First-principles data

According to RPBE on rescaled r2SCAN geometries, a freestanding (111) thin film (t = 0.35 nm) of AuAl2 (purple plague) (Fm-3m, cubic) (3 atomic layers, both faces Al-terminated and cut 0.87 Å above the next Au layer, 300 K, current along [10-1]) (remark: not checked against measurements) has a ballistic conductance per unit width of 4.52 G₀/nm, a ballistic conductance per unit area of 0.995 ×10¹⁵ S/m², a (G_bal/A)/(G_bal/A)_bulk of 1.43 and a conductivity relative to bulk at the same constant relaxation time of 1.31. According to PBEsol + non-self-consistent spin-orbit coupling on rescaled r2SCAN geometries, a freestanding (11-20) thin film (t = 1.49 nm) of Al3Ir (P63/mmc, hexagonal) (7 atomic layers, 300 K, current along [0001]) (remark: not checked against measurements) has a ballistic conductance per unit width of 3.83 G₀/nm, a ballistic conductance per unit area of 0.199 ×10¹⁵ S/m², a (G_bal/A)/(G_bal/A)_bulk of 0.525 and a conductivity relative to bulk at the same constant relaxation time of 0.440. According to PBEsol on rescaled r2SCAN geometries, a freestanding (100) thin film (t = 1.83 nm) of TaP (tantalum phosphide) (I41md, tetragonal) (11 atomic layers, 300 K, current along [001]) (remark: not checked against measurements; functionals differ widely on its moments) has a ballistic conductance per unit width for a Fermi level shift of -0.2 eV of 2.16 G₀/nm, a ballistic conductance per unit width for a Fermi level shift of -0.1 eV of 2.00 G₀/nm, a ballistic conductance per unit width for a Fermi level shift of +0.1 eV of 1.88 G₀/nm and a ballistic conductance per unit width for a Fermi level shift of +0.2 eV of 3.26 G₀/nm. At the PBEsol on rescaled r2SCAN geometries level, a freestanding (112) thin film (t = 0.47 nm) of Al3Hf (I4/mmm, tetragonal) (D022 structure, 2 atomic layers, 300 K, current along [11-1]) (remark: not checked against measurements) shows a ballistic conductance per unit width for a Fermi level shift of -0.2 eV of 3.00 G₀/nm, a ballistic conductance per unit width for a Fermi level shift of -0.1 eV of 2.40 G₀/nm, a ballistic conductance per unit width for a Fermi level shift of +0.1 eV of 2.50 G₀/nm and a ballistic conductance per unit width for a Fermi level shift of +0.2 eV of 2.68 G₀/nm. At the PBEsol on rescaled r2SCAN geometries level, a freestanding (11-20) thin film (t = 0.68 nm) of Ru (ruthenium) (P63/mmc, hexagonal) (5 atomic layers, with 5 O atoms/nm² adsorbed in an ordered layer on the top face, 300 K, current along [0001]) (remark: not checked against measurements; functionals differ widely on its moments) shows a ballistic conductance per unit width for a Fermi level shift of -0.2 eV of 6.77 G₀/nm, a ballistic conductance per unit width for a Fermi level shift of -0.1 eV of 7.86 G₀/nm, a ballistic conductance per unit width for a Fermi level shift of +0.1 eV of 8.84 G₀/nm and a ballistic conductance per unit width for a Fermi level shift of +0.2 eV of 8.32 G₀/nm. At the PBEsol on rescaled r2SCAN geometries level, a freestanding (11-20) thin film (t = 1.48 nm) of Pd2Al3 (P-3m1, trigonal) (7 atomic layers, 300 K, current along [0001]) (remark: not checked against measurements) shows a ballistic conductance per unit width of 10.4 G₀/nm, a ballistic conductance per unit area of 0.549 ×10¹⁵ S/m², a (G_bal/A)/(G_bal/A)_bulk of 1.19 and a conductivity relative to bulk at the same constant relaxation time of 0.927. At the RPBE on rescaled r2SCAN geometries level, a freestanding (100) thin film (t = 1.14 nm) of Rh (rhodium) (Fm-3m, cubic) (6 atomic layers, with 6.9 Cl atoms/nm² adsorbed in an ordered layer on the top face, 300 K, current along [001]) (remark: not checked against measurements; functionals differ widely on its moments) shows a ballistic conductance per unit width of 21.7 G₀/nm, a ballistic conductance per unit area of 1.45 ×10¹⁵ S/m², a (G_bal/A)/(G_bal/A)_bulk of 0.625, a conductivity relative to bulk at the same constant relaxation time of 0.380 and a fraction of the adsorbate-free film's ballistic conductance along the same lattice direction of 0.790. According to PBEsol, a freestanding (111) thin film (t = 0.8 nm) of Ni (nickel) (Fm-3m, cubic) (4 atomic layers, 300 K, current along [10-1]) (remark: not checked against measurements) has a ballistic conductance per unit width of 16.3 G₀/nm, a ballistic conductance per unit area of 1.58 ×10¹⁵ S/m², a (G_bal/A)/(G_bal/A)_bulk of 0.828, a conductivity relative to bulk at the same constant relaxation time of 0.855 and a relative contribution of the majority spin channel to the total ballistic conductance of 34 %. According to r2SCAN, a freestanding (111) thin film (t = 5 nm) of Au (gold) (Fm-3m, cubic) (21 atomic layers, 300 K, current along [10-1]) (remark: not checked against measurements) has a ballistic conductance per unit width for a Fermi level shift of -0.2 eV of 56.1 G₀/nm, a ballistic conductance per unit width for a Fermi level shift of -0.1 eV of 56.8 G₀/nm, a ballistic conductance per unit width for a Fermi level shift of +0.1 eV of 58.1 G₀/nm and a ballistic conductance per unit width for a Fermi level shift of +0.2 eV of 58.6 G₀/nm. According to r2SCAN, a freestanding (110) thin film (t = 1.12 nm) of W (tungsten) (Im-3m, cubic) (5 atomic layers, with 7 O atoms/nm² adsorbed in an ordered layer on the top face, 300 K, current along [1-1-1]) (remark: not checked against measurements) has a ballistic conductance per unit width of 11.7 G₀/nm, a ballistic conductance per unit area of 0.809 ×10¹⁵ S/m², a (G_bal/A)/(G_bal/A)_bulk of 0.970, a conductivity relative to bulk at the same constant relaxation time of 0.632 and a fraction of the adsorbate-free film's ballistic conductance along the same lattice direction of 0.713. At the r2SCAN level, a freestanding (110) thin film (t = 2.27 nm) of MoSi2 (molybdenum disilicide) (I4/mmm, tetragonal) (10 atomic layers, 300 K, current along [1-10]) (remark: not checked against measurements) shows a ballistic conductance per unit width for a Fermi level shift of -0.2 eV of 4.34 G₀/nm, a ballistic conductance per unit width for a Fermi level shift of -0.1 eV of 4.38 G₀/nm, a ballistic conductance per unit width for a Fermi level shift of +0.1 eV of 10.1 G₀/nm and a ballistic conductance per unit width for a Fermi level shift of +0.2 eV of 9.98 G₀/nm. At the RPBE on rescaled r2SCAN geometries level, a freestanding (100) thin film (t = 1.1 nm) of CuAl2 (copper dialuminide) (I4/mcm, tetragonal) (11 atomic layers, both faces Al-terminated and cut 1.09 Å above the next Al layer, with 3.5 F atoms/nm² adsorbed in an ordered layer on the top face, 300 K, current along [001]) (remark: not checked against measurements; partly reconstructed from the ideal cut) shows a ballistic conductance per unit width for a Fermi level shift of -0.2 eV of 12.6 G₀/nm, a ballistic conductance per unit width for a Fermi level shift of -0.1 eV of 12.9 G₀/nm, a ballistic conductance per unit width for a Fermi level shift of +0.1 eV of 11.5 G₀/nm and a ballistic conductance per unit width for a Fermi level shift of +0.2 eV of 10.9 G₀/nm.